## vacant O site near the boundary between non-crystalline ZrO2 and non-crystalline Al2O3, at a depth of 2.0 Å in amorphous ZrO2 from interface 1, 3-fold coordinated by Zr
r²SCAN results
remark: one site in one model; the glass itself may hold the carrier; not converged with the cell's size; the same calculation in HSE06 missed its lab check
defect level (0/-1) above E_V of a-ZrO2: 3.69 eV